Computed values

PBEsol+DMFT gives CuClI (space group P-1) a largest long-lived d-shell local moment in the paramagnetic state of 0.014 Bohr magnetons, an instantaneous d-shell moment (maximum over sites) of 0.308 Bohr magnetons and a mass enhancement factor of 1.004. PBEsol+DMFT gives the Co-Zn-Ga compound Co4ZnGa3 (space group R-3m) a largest long-lived d-shell local moment in the paramagnetic state of 0.130 Bohr magnetons, an instantaneous d-shell moment (maximum over sites) of 1.362 Bohr magnetons and a mass enhancement factor of 1.462. PBEsol+DMFT gives a neutral Al vacancy (14-fold site) in LuFe4Al8 (space group I4/mmm) (26-atom cell) a largest long-lived d-shell local moment in the paramagnetic state of 1.146 Bohr magnetons and an instantaneous d-shell moment (maximum over sites) of 1.996 Bohr magnetons. PBEsol+DMFT gives MnCo2InN (space group P2/m) (remark: not the ground state) a largest long-lived d-shell local moment in the paramagnetic state of 2.979 Bohr magnetons and an instantaneous d-shell moment (maximum over sites) of 3.258 Bohr magnetons. PBEsol+DMFT gives Pd5CuAs (palladium copper arsenide) (space group P4/mmm) a largest long-lived d-shell local moment in the paramagnetic state of 0.018 Bohr magnetons and an instantaneous d-shell moment (maximum over sites) of 0.693 Bohr magnetons. PBEsol+DMFT gives Co2PtPdSi2 (space group P4mm) a largest long-lived d-shell local moment in the paramagnetic state of 0.237 Bohr magnetons and an instantaneous d-shell moment (maximum over sites) of 1.358 Bohr magnetons. PBEsol+DMFT gives a Ta substitutional on Mo (site 3 of 3) in Mo3WSe4Te4 (space group Pmm2) (1 in 6) a largest long-lived d-shell local moment in the paramagnetic state of 0.213 Bohr magnetons and an instantaneous d-shell moment (maximum over sites) of 1.785 Bohr magnetons. PBEsol+DMFT gives Li substituting for Ni (site 1 of 2) in Ni3Au (space group I4/mmm) (6.67% Li) a largest long-lived d-shell local moment in the paramagnetic state of 0.374 Bohr magnetons and an instantaneous d-shell moment (maximum over sites) of 1.024 Bohr magnetons. PBEsol+DMFT predicts that a Zn substitutional on Co in AgCoF4 (silver cobalt fluoride) (space group Cmmm) (1 in 4) (remark: not the ground state; doubtful: the run may have ended in a false, metastable or unconverged electronic or spin state) has a largest long-lived d-shell local moment in the paramagnetic state of 2.851 Bohr magnetons and an instantaneous d-shell moment (maximum over sites) of 2.877 Bohr magnetons. PBEsol+DMFT predicts that a neutral Zn-on-Mg antisite defect in Mg-Co-Zn compound Mg2CoZn3 (space group R-3m) (24-atom cell) has a largest long-lived d-shell local moment in the paramagnetic state of 0.253 Bohr magnetons and an instantaneous d-shell moment (maximum over sites) of 1.332 Bohr magnetons. PBEsol+DMFT predicts that a neutral Mn-on-Bi antisite defect in Mn-Pd-Bi compound MnPd5Bi (space group P4/mmm) (28-atom cell) has a largest long-lived d-shell local moment in the paramagnetic state of 4.311 Bohr magnetons and an instantaneous d-shell moment (maximum over sites) of 4.369 Bohr magnetons. PBEsol+DMFT predicts that the Zr-Ti-Ir compound Zr3Ti3Ir2 (space group R32) has a largest long-lived d-shell local moment in the paramagnetic state of 0.213 Bohr magnetons, an instantaneous d-shell moment (maximum over sites) of 1.623 Bohr magnetons and a mass enhancement factor of 1.123.